First-principles data

Within r2SCAN on PBEsol geometries, a random distribution of W on the Si sublattice of WSi$_{2}$ (#139) (3.2 defects per 100 lattice sites, i.e. 5% of the Si sublattice) is found to have an approximate W share of the projected DOS at the Fermi level of 83 % and an approximate Si share of the projected DOS at the Fermi level of 17 %. the protolytic equilibrium [Sb(C$_{2}$H$_{4}$NO$_{2}$)(OH)$_{2}$(H$_{2}$O)] ⇌ [Sb(C$_{2}$H$_{4}$NO$_{2}$)(OH)$_{3}$]⁻ + H⁺ in aqueous medium (ligand, in any protonation state: glycinate) was studied in PBE0-D3(BJ)/SMD//B3LYP-D4 with 12 explicit outer waters (remark: the same calculation in ωB97M-V/SMD missed its lab check; the method's mean absolute error on like measurements is 2.2 log units; a species may have a lower form), where its pKa (25 °C) equals 6.2. the gas-phase dissociation TiCl3(NHMe) → TiCl3 + NHMe was studied in PBE0-D3(BJ)//ωB97X-D3(BJ) (remark: not checked against measurements), where its 0 K bond dissociation energy equals 3.14 eV. Within optB88-vdW//rev-vdW-DF2, MoO$_{2}$I* → MoOI* + O* on Mo(321) (remark: the same calculation in rev-vdW-DF2 missed its lab check) is found to have an activation energy (E$_{a}$) relative to the adsorbed reactant state of 0.16 eV.